{"compound": "180° wall between polar domains on the (10-10) plane of wurtzite Ga0.815Sc0.185N", "system": "IDB* zigzag inversion boundary, a single random decoration of 216 lattice sites", "method": "PBEsol on r²SCAN+rVV10 geometries", "remark": "not checked against measurements", "domain wall formation energy (DWE) [mJ/m²]": 233, "mean barrier for uniform one-step translation of the domain wall without kinks or nuclei [mJ/m²]": 407}
{"compound": "amorphous 3:1:2 indium-gallium-zinc oxide", "system": "O atom (bonded to 1 In, 1 Ga and 1 Zn; 2.58 Å from the defect) at an O vacancy holding one H (charge +1; as H on metal; the missing O was bonded to 3 In and 1 Ga; nearest metals In at 2.0 Å, In at 2.2 Å, In at 2.3 Å, Ga at 2.8 Å and Zn at 3.2 Å)", "method": "r2SCAN meta-GGA", "remark": "such values missed their lab check; a learned potential made the glass", "¹⁷O C_Q [MHz]": 4.56, "quadrupolar asymmetry": 0.35}
{"compound": "Cl-terminated m-HfO2(-111) (9.2 Cl nm⁻²)", "system": "reaction Hf(C2H5)2* + Cl* + C2H6(g) → Hf(C2H5)3* + HCl(g) at a top Hf atom (originally bonded to 4 O and 3 Cl), lateral cell area of 1.31 nm²", "method": "r²SCAN+rVV10", "remark": "not checked against measurements; includes the strain of a crowded layer; may include a rearrangement of the surface", "ΔE_rxn for the ligand-uptake step [eV]": 2.64}
{"compound": "sapphire (Al2O3)", "system": "nitrogen–hydrogen defect pair (N_O–H_i), most favourable atomic arrangement for each defect charge", "method": "r2SCAN meta-GGA", "remark": "not checked against measurements", "P_min (q = 0), lowest principal value of the elastic dipole tensor P_ij (P > 0 for expansion) [eV]": 2.6, "P_2 (q = 0), elastic dipole tensor eigenvalue with P_1 ≤ P_2 ≤ P_3 (positive for expansion) [eV]": 5.4, "largest eigenvalue of the defect force-dipole tensor at charge 0 (positive when the defect expands the lattice) [eV]": 8.8}
{"compound": "hydroxylated (0001) slab of wurtzite ZnO (bridging OH: 5.6 nm⁻²)", "system": "surface O atom (bonded to H and 2 Zn; accepting an H bond from O; 0.2 Å above the adsorbate-free surface's top heavy atom) beside the adsorbed product of the step O-H* + GaMe3 → O-GaMe2* + CH4, coverage = 0.92/nm2", "method": "PBEsol ΔSCF on r²SCAN+rVV10 geometries", "remark": "its lab check passed, but had no case like this; the slab has an unscreened polarization field; the slab's own field lowers the top's lines by roughly 0.2 eV against the substrate's; the product may have lower forms", "O 1s BE (vs. E_vac of the adsorbate-free surface, one-point calibration to experiment) [eV]": 534.53, "E_B(O 1s) − E_B(substrate O 1s) [eV]": 1.01}
{"compound": "H-decorated O vacancy near the interface of amorphous HfO2 on amorphous SiO2", "system": "1.2 Å from interface 1 on the amorphous HfO2 side", "method": "r2SCAN meta-GGA", "remark": "one site in one model; includes a wider rearrangement of the stack; its rebonding leaves an atom further out short of a bond; its depth differs with its charge; not checked against measurements", "E_bind of H (isolated-atom reference, positive = stable against loss of the atom), E_F at the amorphous HfO2 CBM [eV]": 3.58}
{"compound": "adlayer of CH on the Si termination of Mo5Si3(110)", "system": "simulation cell of 1.01 nm² in the surface plane", "method": "rev-vdW-DF2", "remark": "not checked against measurements; the surface itself rearranges", "adsorbate formation energy averaged over the layer, 13.9 nm⁻², with chemical potentials set by CH4(g) and H2(g) [eV]": 1.74, "adsorbate formation energy averaged over the layer, 14.9 nm⁻², with chemical potentials set by CH4(g) and H2(g) [eV]": 1.80}
{"compound": "amorphous SiO2 with 4.1 Si-CH3 groups/nm²", "system": "butanethiol adsorbed, lateral cell area: 1.45 nm²", "method": "transition-state theory on HSE06-D3(BJ)//r²SCAN+rVV10", "remark": "not checked against measurements; one patch of a glass that a learned potential made; the slab may have a lower form", "Arrhenius activation energy for molecular desorption (250 °C) [eV]": 0.60, "log10 of the rate coefficient for molecular desorption in s⁻¹ at 150 °C": 9.6, "log10 of the rate coefficient for molecular desorption in s⁻¹ at 250 °C": 11.0, "log10 of the rate coefficient for molecular desorption in s⁻¹ at 350 °C": 11.9, "log10 of the rate coefficient for molecular desorption in s⁻¹ at 450 °C": 12.6}
{"compound": "the gas-phase dissociation NiO → Ni + O", "method": "r²SCAN-D4//ωB97X-D3(BJ)", "remark": "not checked against measurements; the double hybrid and the other functionals disagree; an electronic state is unsure", "bond dissociation energy at 0 K [eV]": 4.29}
{"compound": "SiH3(NiPr2)-adsorbed hydroxylated anatase TiO2 (001) surface, 4.7 terminal OH groups/nm²", "system": "molecular adsorption, coverage 0.78 nm⁻²", "method": "RPBE-D3//r²SCAN+rVV10", "remark": "not checked against measurements; the real surface's reconstruction is left out", "adsorption energy (negative if bound) [eV]": -0.92}
{"compound": "ScRu3C", "space_group": "Pm-3m", "method": "r2SCAN meta-GGA", "remark": "not checked against measurements", "square of the Drude plasma energy, (ħω_p)² [eV²]": 19.0}
{"compound": "bare Ru(0001) surface", "system": "C atom (bonded to 2 H, C and Si) of intact adsorbed Si(nPr)Cl3, coverage = 0.99/nm2", "method": "r²SCAN+rVV10", "remark": "at best metastable, as a reacted form is lower", "minimum bond distance r_min(C–H) [angstrom]": 1.10, "longest C-H bond distance [angstrom]": 1.11, "bond length d(C-C) [angstrom]": 1.53, "C-Si bond distance [angstrom]": 1.84, "height above the topmost non-hydrogen atom of the adsorbate-free surface [angstrom]": 3.4}